At the r2SCAN level, an O vacancy in amorphous In-Zn oxide (In:Zn = 1:1) (162-atom sample no. 1, Fermi level at the conduction band minimum, against ½O2) (remark: a learned potential made the glass; not checked against measurements; corrected for the glass's own relaxation) shows a site-minimum formation energy, charge +2 of 1.55 eV.